Computed values

| Formula | Symmetry | System | lab value | Method | Remark | Result |
|---|---|---|---|---|---|---|
| tetragonal Zr2Ir intermetallic | I4/mcm, #140 | - | - | PBEsol | - | volume 20 Å³/atom |
| Ti4TcMn | Pmmn | - | - | r2SCAN | - | energy of formation -0.2 eV/atom |
| 4H-zinc sulfide | - | Hg_i center | - | the study of a defect in DD-RSH-CAM (with r2SCAN's lattice and size correction) | - | defect's donor level by DD-RSH-CAM, below the conduction-band bottom 1.74 eV; defect's deepest level by DD-RSH-CAM, from the nearer band edge 1.90 eV |
| tetragonal SrAg4In8 intermetallic | I4/mmm, #139 | (110) surface | - | r2SCAN | - | work function 4.1 eV |
| tetragonal In3Te2Se | I4/mmm, #139 | - | - | r2SCAN+rVV10 | - | energy of the cheapest swap of two unlike atoms 1.20 eV |
| tetragonal ordered Sr1.75Ca0.25MnSbO6 | I-4, #82 | - | - | HSE06 | the magnetic order is undecided | net moment 0.4 μB/atom |
| triclinic nickel metavanadate | - | - | - | r2SCAN+U | - | elongation of the equilibrium shape 1.076; flatness of the equilibrium shape 1.51; share of the equilibrium shape on its main form of face 31 %; mean surface energy of the equilibrium shape 0.65 J/m²; formation energy of a 5 nm particle -2.047 eV per atom |
| orthorhombic Ti5Sb3 (titanium antimonide) | Pnma, #62 | - | - | r2SCAN+rVV10 | - | energy of formation -0.6 eV/atom |
| scheelite-type erbium orthovanadate | - | v_V^{×} center | - | r2SCAN | 4f moments left out | change of the net moment by a vacancy 1 μB |
| monoclinic Ca3Ga2P4 (calcium gallium phosphide) | C2/c, #15 | - | - | the study of doping limits (r2SCAN, against HSE06's band edges) | - | n-type doping limit below the conduction-band bottom 0.28 eV; p-type doping limit above the valence-band top -0.37 eV; lower doping limit -0.37 eV |
| monoclinic LaY3S6 (lanthanum yttrium sulfide) | P21/m, #11 | (10-3) surface | - | r2SCAN | - | surface energy 0.8 J/m2 |
| orthorhombic Ag4Bi2O5 (silver bismuth oxide) | Pnna, #52 | (001) surface | - | r2SCAN | - | surface energy 0.4 J/m2 |
| orthorhombic Al2ZnGeN4 | Pmn21, #31 | - | - | G0W0 with spin-orbit coupling | - | calculated band gap 4.8 eV |
| rhombohedral CdCN2 (cadmium cyanamide) | R-3m, #166 | - | - | HSE06 | - | calculated least direct gap 3.70 eV |
| triclinic Sr3Al3N5 (strontium aluminum nitride) | P-1, #2 | - | - | a fit to the RPA's screening (on r2SCAN's bands) | - | inverse range of the screening 1.33 Å⁻¹ |
| cubic Rb2AgBiF6 (rubidium silver bismuth fluoride) | Fm-3m, #225 | - | - | r2SCAN | - | holes' distance to the next band at their edge 0.57 eV |
| Ag2MgSiS4 | I-42m | - | - | a search for surface states (r2SCAN+rVV10) | - | calculated reach of empty surface states into the gap 0.00 eV; calculated reach of filled surface states into the gap 0.00 eV; calculated part of the gap that surface states fill 0.00 eV |
| rhombohedral Sn5Te6 (tin telluride) | R-3m, #166 | - | - | r2SCAN+rVV10 | - | energy of formation -0.3 eV/atom |
| scheelite-type sodium perrhenate | - | - | - | HSE06 | - | calculated band gap 5.1 eV |
| monoclinic Ag2ZnIn2S5 (silver zinc indium sulfide) | Cm, #8 | V_S^{×} center | - | r2SCAN+rVV10 | - | change of the net moment by a vacancy 0.00 μB |
| Ba2Sc2O5 | Pbam | interstitial Cl | - | r2SCAN | - | change of the cell's net moment with one Cl atom added 0.98 μB |
| cubic Co2ZnSi (cobalt zinc silicide) | Fm-3m, #225 | (331) surface, spin-restricted | - | PBEsol | - | surface energy 2.2 J/m2 |
| Sr2IrO4 | I4/mmm | - | Sr2IrO4 (I41/acd): saturation moment per atom 0.02 μB (weak ferromagnetic net moment from canted spins) | r2SCAN | the magnetic order is undecided | net moment 0.1 μB/atom |
| monoclinic Li3LaPt2 intermetallic | C2/m, #12 | (311) surface | - | r2SCAN | - | work function 3.3 eV |